Simulation summary

optB86b-vdW predicts that Si₂H₃F₅ (R3m, no. 160) has a calculated energy band gap of 6.2 eV.